[rev-vdW-DF2] reaction Al(EtCp)Cl2* → Al(EtCp)Cl* + Cl* on Al-terminated NiAl(100) (remark: this method missed its lab check): transition-state energy referenced to the vapour-phase reactant = -2.99 eV
[HSE06 hybrid DFT] C-type yttrium oxide, point defect Sc_Y, +1 charge state, spin-1/2, at the Y site with 6 O neighbors at an average distance of 2.28 Å, near-C1 symmetry: spin population summed over all O atoms = 1.03 electrons, spin population summed over all Sc atoms = -0.01 electrons, spin population summed over all Y atoms = -0.02 electrons
[ωB97M-V//r2SCAN+rVV10] ZnF2(110), reaction Zn(OiPr)2* → Zn vacancy + Zn(OiPr)2(g) at a top Zn atom (originally bonded to 5 F), 1.65 nm² cell (remark: not checked against measurements; a state may be metastable): E_des of the etch product = 4.38 eV
[harmonic transition-state theory on RPBE//rev-vdW-DF2] decomposition of surface-bound CH₃CH₂OH to surface-bound CH₃CH₂O and H on Ru(0001) with 2.9 coadsorbed CH₂CHCH₂ per nm², A = 1.02 nm² (remark: the reactant is unbound in this method, so this means little): log10(k1/s⁻¹), forward step, T = 200 °C = 7.3, log10(k1/s⁻¹), forward step, T = 300 °C = 8.2, log10(k1/s⁻¹), forward step, T = 400 °C = 8.8
[r2SCAN meta-GGA] diamond cubic silicon [Fd3̄m, No. 227], In_Si–Se_Si pair, ground-state configuration in each charge state: minimum principal component of the elastic dipole tensor, charge state +1, Fermi level at the valence band maximum (positive for expansion) = 8.8 eV, intermediate principal value of the force dipole tensor (elastic dipole, positive for dilation of the crystal) in the +1 charge state, EF at the valence band top = 10.3 eV, largest principal value of the elastic dipole tensor in charge state +1 with the Fermi level at the VBM (positive for lattice expansion) = 10.3 eV
[r2SCAN meta-GGA] amorphous Ga-Zn-O with Ga:Zn = 2:1, metal with a share of the trapped electrons at interstitial H (charge -1; with two electrons trapped on metals) (remark: such values missed their lab check; a learned potential made the glass; some sites aren't minima in HSE06; most sites include a lasting rearrangement of the glass): ⁷¹Ga nuclear quadrupole coupling constant C_Q (mean absolute value, 39 sites with Ga in that position) = 26.7 MHz, lowest absolute value of e²qQ/h (C_Q) for ⁷¹Ga among 39 such sites occupied by gallium = 11.8 MHz, maximum absolute ⁷¹Ga quadrupolar coupling constant C_Q among 39 sites where that atom is Ga = 50.9 MHz, 1σ width of the distribution of ⁷¹Ga quadrupolar coupling magnitudes C_Q over 39 sites where that atom is gallium = 8.8 MHz, average absolute C_Q of ⁷¹Ga, 34 sites with 3 O neighbours = 25.5 MHz, average absolute C_Q of ⁷¹Ga, 3 sites with 4 O neighbours = 25.3 MHz
[r2SCAN+rVV10] pristine GaN(101̄0), surface N atom (bonded to 3 Ga, and to O of the adsorbate; 0.1 Å below the adsorbate-free surface's top heavy atom) beside reacted RuO4 (split into O3Ru (on Ga and N) and O (on Ga)), adsorbate coverage of 1.01 per nm² (remark: other products may be lower): shortest N-Ga bond distance = 1.96 Å, d_max(N–Ga) = 1.98 Å, N–O bond length to the adsorbate = 1.45 Å
[r2SCAN meta-GGA] amorphous In-Ga-O with In:Ga = 1:1, O atom (bonded to 3 Ga; 2.45 Å from the defect) at an O vacancy with one H 2.1 Å away (charge -1; as H on metal; the missing O was bonded to 1 In and 2 Ga; the metals nearest to the vacant site are Ga at 1.4 Å, In at 1.7 Å, Ga at 2.5 Å, Ga at 3.4 Å and Ga at 3.4 Å) (remark: such values missed their lab check; a learned potential made the glass; the structure isn't a minimum in HSE06; metals trap two of the electrons, and in HSE06 such forms are almost never as stable as charge +1): ¹⁷O quadrupolar coupling constant C_Q = 5.24 MHz, electric field gradient asymmetry parameter = 0.47
[HSE06 ΔSCF on r2SCAN+rVV10 geometries] β-Si₃N₄(0001) surface with 6.0 NH₂ and 6.0 NH groups per nm², Si atom (in C6H18N3Si; bonded to 3 N, and to N of the surface) of the adsorbed product of the step N-H* + SiH(NMe2)3 → N-Si(NMe2)3* + H2, adsorbate coverage of 0.67 per nm² (remark: its lab check passed, but had no case like this; the product may have lower forms): BE(Si 2p3/2) relative to E_vac of the surface prior to adsorption (single-line experimental calibration) = 105.27 eV, Si 2p3/2 binding energy shift relative to the substrate peak = 0.59 eV
[r2SCAN+rVV10//rev-vdW-DF2] SiH₃N(CH₃)₂(ads) → SiH₂N(CH₃)₂(ads) + H(ads) on Si-terminated tetragonal MoSi₂(112), (CH₃)₃CN-precovered at 2.4 nm⁻², A = 1.65 nm² (remark: the same calculation in rev-vdW-DF2 missed its lab check on clean surfaces' barriers; it binds differently on the clean surface; the clean surface's cell may differ in width): TS energy shift, covered minus clean surface, gas-referenced = 1.75 eV
[DD-r2SCAN] β-gallium oxide [C2/m, No. 12], V_Ga–Hᵢ pair, gallium site having 4 oxygen neighbours, mean distance 1.84 Å, excess of spin-up over spin-down worth 1 μB at charge -1 and 0 μB at charge -2, charge -2 relaxed to a metastable form (remark: such values missed their lab check): emission linewidth at 0 K for electron capture by the -1 charge state = 0.59 eV
[HSE06 on r2SCAN geometries] amorphous In-Ga-O with In:Ga = 1:5, O atom (bonded to 2 In and 1 Ga at 1.87 to 2.13 Å), melt-quench model no. 6, without defects (remark: such values missed their lab check; a learned potential made the glass): ¹⁷O quadrupolar coupling constant C_Q = 5.06 MHz